Computed values

LaTaNi₂Ge₂ [P3̄m1] / HSE06 / calculated energy gap 0.00 eV
SiC [Imm2], +1.6% biaxial strain in the (100) plane, other dimensions held / evGW0@r2SCAN / calculated energy gap 1.19 eV; vs experiment: unstrained SiC (phase not stated): band gap = 3.2 eV